Computed values

According to PBEsol ΔSCF on r2SCAN+rVV10 geometries, a C atom (in C6H12; bonded to H and 2 C, and to Ru of the surface; C-C 1.49 to 1.54 Å, C-surface Ru 2.17 Å) of reacted 3-hexyne (turned into C6H11 (with H from the slab, on H and Ru)) on Ru(0001), with a full layer of H in fcc hollows (coverage 0.99 per nm²) (remark: not checked against measurements; other products may be lower) has a core-level C 1s binding-energy shift (relative to C bonded to 2 C in gaseous hexyne, after adding the adsorbate-free surface's work function) of -1.14 eV.

At the PBEsol ΔSCF on r2SCAN+rVV10 geometries level, a C atom (in C2H3O2; bonded to 3 H and C) of reacted acetic acid (split into C2H3O2 (on Hf) and H (on O)) on bare monoclinic HfO2(-111) (coverage 0.76 per nm²) (remark: not checked against measurements; other products may be lower) shows a ΔBE(C 1s) vs. C bonded to 3 H and C in AcOH(g) of -1.08 eV.

According to r2SCAN ΔSCF on r2SCAN+rVV10 geometries, a C atom (in C6H20AlN3; bonded to 3 H and N; C-N 1.45 Å; one of 2 alike) of reacted Al(NMe2)3 (turned into C6H20AlN3 (with H2 from the slab, on O)) on amorphous SiO₂ bearing 4.1 OH groups per square nanometer (coverage 0.69 per nm²) (remark: not checked against measurements; one small patch, and a learned potential made the glass; the surface is metastable, as it has a lower form; other products may be lower) has a C 1s core-electron binding energy shift (ΔCEBE) from C bonded to 3 H and N in an isolated Al(NMe2)3 molecule of 0.04 eV, an initial-state part of the C 1s shift (relative to C bonded to 3 H and N in gaseous Al(NMe2)3) of 0.54 eV and a final-state (screening) part of the C 1s shift (relative to C bonded to 3 H and N in gaseous Al(NMe2)3) of -0.50 eV.

At the r2SCAN ΔSCF on r2SCAN+rVV10 geometries level, a C atom (in C9H17N2Zr; bonded to H, 2 C and Zr; one of 5 alike) of the adsorbed product of the step O-H* + ZrCp(NMe2)3 → O-Zr(C5H5)(NMe2)2* + HNMe2 on hydroxylated α-Al2O3(0001), with 15.3 bridging OH per nm² (coverage 0.73 per nm²) (remark: not checked against measurements; the product may have lower forms) shows a core-level C 1s binding-energy shift (relative to C bonded to H, 2 C and Zr in gaseous ZrCp(NMe2)3) of -1.58 eV, an initial-state part of the C 1s shift (relative to C bonded to H, 2 C and Zr in gaseous ZrCp(NMe2)3) of -0.79 eV and a final-state (screening) part of the C 1s shift (relative to C bonded to H, 2 C and Zr in gaseous ZrCp(NMe2)3) of -0.79 eV.

At the r2SCAN ΔSCF level, a complex of an O interstitial and an O interstitial in 4H-SiC (4H polytype, charge 0, on the C site with 4 Si at 1.88 to 1.90 Å, atom: C with 2 O at 1.40 to 1.42 Å and 2 Si at 1.85 Å, 1.4 Å from the defect) (remark: such values missed their lab check) shows a ΔEB(C 1s) relative to the same site in the perfect lattice of 3.23 eV, a C 1s binding energy minus its site-averaged value in the defect-free lattice of 3.21 eV, an initial-state component of the carbon 1s XPS chemical shift, referenced to the same crystallographic site in the defect-free host of 2.69 eV and a final-state contribution to the C 1s core-level shift relative to the same site in the perfect crystal of 0.54 eV.

At the r2SCAN ΔSCF on r2SCAN+rVV10 geometries level, a C atom (bonded to H and 2 N) of intact adsorbed imidazole on p(2×1)-O/Mo(110) (0.5 ML, threefold hollow) (coverage 0.89 per nm²) (remark: not checked against measurements; at best metastable, as a reacted form is lower) shows a core-level C 1s binding-energy shift (relative to C bonded to H and 2 N in gaseous imidazole, after adding the adsorbate-free surface's work function) of -0.54 eV, an initial-state part of the C 1s shift (relative to C bonded to H and 2 N in gaseous imidazole, after adding the adsorbate-free surface's work function) of 2.67 eV and a final-state (screening) part of the C 1s shift (relative to C bonded to H and 2 N in gaseous imidazole, after adding the adsorbate-free surface's work function) of -3.21 eV.

At the r2SCAN ΔSCF on r2SCAN+rVV10 geometries level, a C atom (in C8H10O2Ru; bonded to 3 C and Ru; one of 2 alike) of the adsorbed product of the step Ru(dmbd)(CO)3 → Ru(dmbd)(CO)2* + CO* (dmbd = 2,3-dimethylbutadiene) on pristine platinum (111) substrate (coverage 0.94 per nm²) (remark: not checked against measurements; the program warned about the relaxation's electronic state; the product may have lower forms; a charge-transfer final state, so the main line may lie higher) shows a core-level C 1s binding-energy shift (relative to C bonded to 3 C and Ru in gaseous Ru(dmbd)(CO)3, after adding the adsorbate-free surface's work function) of -0.66 eV and a final-state (screening) part of the C 1s shift (relative to C bonded to 3 C and Ru in gaseous Ru(dmbd)(CO)3, after adding the adsorbate-free surface's work function) of -1.91 eV.

At the HSE06 ΔSCF on r2SCAN+rVV10 geometries level, a C atom (bonded to 3 H and O) of intact adsorbed MeOH on bare, unpassivated amorphous InGaZnO₄ (coverage 0.86 per nm²) (remark: not checked against measurements; one small patch, and a learned potential made the glass) shows a binding-energy shift of the C 1s XPS peak relative to C attached to 3 H and one O in gaseous methyl alcohol of 0.27 eV.